Calculated properties

Compound & Space group & Case & Method & Result \\
\hline
ZrGaAl & P4/nmm & - & hybrid DFT (HSE06) & D(E) averaged from about 0.2 eV below to about 0.2 eV above E$_{F}$ 0.339 states/eV per atom \\
KSrAs & F-43m & - & DFT (PBEsol) & harmonic average of the effective mass of holes over crystal directions 1.212 m_0; arithmetic mean of the Voigt and Reuss shear moduli 13.60 GPa; E$_{Hill}$ 34.92 GPa; C$_{11}$ 52.02 GPa; C$_{12}$ 14.46 GPa \\
NbAuAl$_{2}$ & P4/mmm & - & DFT (PBEsol) & D(E) averaged from about 0.2 eV below to about 0.2 eV above E$_{F}$ 0.349 states/eV per atom; mean Fermi velocity ⟨v$_{F}$⟩ 4.827 10⁵ m/s; arithmetic mean of the Voigt and Reuss shear moduli 71.45 GPa; E$_{Hill}$ 185.9 GPa; C$_{11}$ 232.8 GPa; C$_{12}$ 135.6 GPa \\
rhombohedral Sb$_{2}$Te$_{3}$ & - & applied [1-100]–[11-20] shear of +1.2% & rVV10 & wavenumber of the lowest-lying optical phonon at the Brillouin zone centre (negative if imaginary) 44.87 cm-1 \\